an M-phase (P21/c) ZrO2 (001) film with 6 layers of metal ions and vacuum on both sides (added O coverage of 2 per 27 Å² on each face, bound as peroxide) was studied in HSE06 on r²SCAN+rVV10 geometries (remark: not checked against measurements; the k-mesh can miss a band edge), where its electron affinity measured from the bulk EC to the mean of the two surface vacuum levels equals 4.42 eV.